Simulation summary

| Compound | Symmetry | Case | Method | Energy of substitution [eV] |
|---|---|---|---|---|
| skutterudite cobalt triphosphide | - | Ni$_{\mathrm{Co}}$ defect, 1 of 8 replaced | PBE | 0.99 |
| TaMoSe$_4$ | P-6m2, no. 187 | Te$_{\mathrm{Se}}$ defect (next to 3 Ta), 1 of 16 replaced | PBE+D3(BJ) | 0.89 |